CsZnP (No. 194); TM; hole effective mass (harmonic mean over directions): 0.209 m_e
TaRuBi (F-43m); LDA; hole effective mass (harmonic mean over directions): 0.638 m_e
SrRuCdH6 (Cm); MVS (remark: doubtful); hole effective mass (harmonic mean over directions): 6.336 m_e
Zr3TiSe8 (Cm); HSE; hole effective mass (harmonic mean over directions): 0.323 m_e
NiHgF6 (No. 148); PBEsol+U; hole effective mass (harmonic mean over directions): 3.154 m_e
VIrGe (No. 216); GGA-PBEsol (remark: doubtful: the gap is so narrow that the bands may be inverted); hole effective mass (harmonic mean over directions): 0.863 m_e
CdAsS2Br (No. 12); LDA; hole effective mass (harmonic mean over directions): 0.804 m_e
CdMg3Se2STe (No. 8); LDA (remark: doubtful); hole effective mass (harmonic mean over directions): 0.398 m_e
Na2BaS2 (No. 139); GGA-PBEsol; hole effective mass (harmonic mean over directions): 0.651 m_e; Voigt–Reuss–Hill shear modulus: 15.37 GPa; E_VRH: 40.78 GPa; C11: 80.61 GPa; C12: 13.44 GPa
Be2PN3 (Cmc21); GGA-PBEsol; hole effective mass (harmonic mean over directions): 0.967 m_e; Voigt–Reuss–Hill shear modulus: 182.3 GPa; E_VRH: 431.0 GPa; Hill-averaged Poisson ratio: 0.182; isotropic aggregate VP: 12.05 km/s
CdZn3S2Se2 (No. 160); r²SCAN; hole effective mass (harmonic mean over directions): 0.428 m_e
RbAg2H3 (Immm); GGA-PBEsol; hole effective mass (harmonic mean over directions): 0.324 m_e
CsRbLi2Zn2S4 (No. 5); optB88-vdW; hole effective mass (harmonic mean over directions): 0.689 m_e
InPO4 (No. 216); r²SCAN (remark: doubtful); hole effective mass (harmonic mean over directions): 4.088 m_e
NaCu3S2 (No. 164); HLE16; hole effective mass (harmonic mean over directions): 1.030 m_e
KCd2InTe3Se (No. 8); r²SCAN; hole effective mass (harmonic mean over directions): 0.359 m_e; maximum phonon frequency at Γ (simulation cell): 195.6 cm-1
cubic perovskite CsHgF3, biaxially strained by -1.2% in the (111) plane; PBEsol+D3(BJ) (remark: doubtful); hole effective mass (harmonic mean over directions): 0.761 m_e
ordered ZnTe0.25Se0.75 (No. 215); r2SCAN+D3(BJ)-ATM; hole effective mass (harmonic mean over directions): 0.261 m_e; mixing energy relative to ZnTe and ZnSe in the F-43m structure: 19.60 meV/atom
GePbS4 (No. 82); r²SCAN (remark: doubtful); hole effective mass (harmonic mean over directions): 0.621 m_e
MgAl2GeO6 (No. 146); r²SCAN; hole effective mass (harmonic mean over directions): 2.158 m_e
chalcopyrite LiGaSe2; r2SCAN+D3(BJ)-ATM; hole effective mass (harmonic mean over directions): 0.485 m_e
ordered Mg0.25Zn0.75Se (No. 6); r2SCAN+D3(BJ)-ATM; hole effective mass (harmonic mean over directions): 0.403 m_e
K2NiF2Br2 (C2/m); HISS (remark: doubtful); hole effective mass (harmonic mean over directions): 1.108 m_e
CaPtWO6 (No. 149); GGA-PBEsol; hole effective mass (harmonic mean over directions): 2.139 m_e; Voigt–Reuss–Hill shear modulus: 43.28 GPa; E_VRH: 114.3 GPa; C11: 206.7 GPa; C12: 108.4 GPa